## Li2CaPN3 (space group #15)
r²SCAN results
magnetization M: 0.00 μB/atom

## Pt6Si2As (space group #139)
r²SCAN results
magnetization M: 0.00 μB/atom

## La22YThOTe46 (space group #1)
r²SCAN results
magnetization M: 0.00 μB/atom

## Ca4WSb4O13 (space group #83)
r2SCAN+rVV10 results
magnetization M: 0.00 μB/atom

## CsLi3Si4O10 (space group #12)
r2SCAN+rVV10 results
magnetization M: 0.00 μB/atom

## ZrSn2O6 (space group P-31m)
r²SCAN results
magnetization M: 0.00 μB/atom

## Cs6RbSiAs7S15 (space group #2)
r2SCAN+rVV10 results
magnetization M: 0.00 μB/atom

## ZnGeP2 (space group #115)
r²SCAN results
magnetization M: 0.00 μB/atom

## Bi2TeO6 (space group Aea2)
HSE06 results
magnetization M: 0.00 μB/atom

## MgHgS2 (space group #122)
r2SCAN+rVV10 results
magnetization M: 0.00 μB/atom

## Sn4B2O11 (space group #30)
r²SCAN results
magnetization M: 0.00 μB/atom

## Mg5Be11Ga2Te18 (space group #1)
HSEsol results
magnetization M: 0.00 μB/atom

## MgMo2O7 (space group #15)
r²SCAN results
magnetization M: 0.00 μB/atom

## TeSe3O (space group #1)
r2SCAN+D4 results
magnetization M: 0.00 μB/atom

## Li6ScZr2N5 (space group #8)
r2SCANh results
magnetization M: 0.00 μB/atom

## Ba28In24OSe19 (space group #8)
r2SCAN+rVV10 results
magnetization M: 0.00 μB/atom

## Ag2HgGeSe4 (space group #82)
r2SCAN+rVV10 results
magnetization M: 0.00 μB/atom

## BaO (space group #63)
r²SCAN results
magnetization M: 0.00 μB/atom

## Tl2ThTe3 (space group C2/m)
r²SCAN results
magnetization M: 0.00 μB/atom

## Ca2LaMg2Ge2O8(AsO4) (space group #142)
PBE0 results
magnetization M: 0.00 μB/atom

## Mn2Fe2Rh5Hg3 (space group #67)
r²SCAN results
remark: the magnetic order is undecided
magnetization M: 1.53 μB/atom

## BeSi4O9 (space group C2)
r²SCAN results
magnetization M: 0.00 μB/atom

## LiMg4AlV4O10 (space group C2/m)
r2SCAN+U results
magnetization M: 0.00 μB/atom

## Co8AlTi3TcSi16O51 (space group P1)
r2SCAN+U+rVV10 results
remark: the magnetic order is undecided
magnetization M: 0.30 μB/atom

## PbGe53 (space group #216)
r2SCANh results
magnetization M: 0.00 μB/atom

## BaCdAlF7 (space group #13)
r2SCAN+rVV10 results
magnetization M: 0.00 μB/atom

## KMo2(PO4)3 (space group P212121)
r2SCAN+U results
magnetization M: 0.22 μB/atom

## RbKO (space group Pnma)
r²SCAN results
magnetization M: 0.00 μB/atom

## SrGa12O19 (space group P63/mmc)
r²SCAN results
magnetization M: 0.00 μB/atom

## GeNCl (space group #160)
r2SCAN+rVV10 results
magnetization M: 0.00 μB/atom

## In3Hf6N4 (space group #160)
r²SCAN results
magnetization M: 0.00 μB/atom

## CaLa4O2N3 (space group #166)
r2SCAN+rVV10 results
magnetization M: 0.00 μB/atom